Crystal; Space group; System; Functional; Remark; net spin moment [μ_B/atom]
CrF5Fe; P-1; -; PBE+U; -; 0.00
Fe9Au2Zn; Pmmm; -; PBE; -; 1.97
Co3Rh; Cmmm; -; r2SCAN; -; 1.67
antiperovskite CFe3Ga; -; FM ordering; PBE; -; 0.63
FGaMnO5Sr2; Pmmm; -; PBEsol; not the ground state; 0.30
Fe2O6PbTi; R3; ε_biax = +1% in the (0001) plane; AM05; -; 0.00
Au2CoCu; C2/m; ε_biax = +1% in the (100) plane; RPBE; -; 0.46
GdPtSn2; P4/mmm; -; rSCAN; -; 1.79
S6SnTiV; -; freestanding sheet, in-plane εxx = εyy = +1%; r2SCAN; -; 0.11
CoSe; Cmcm; +2% biaxial strain in the (001) plane, other dimensions held; PBE; -; 0.00
Cu3Au-type InNi3; -; -; PBE; -; 0.17
AsFe3P2Rh3; Pm; -; PBEsol; -; 0.69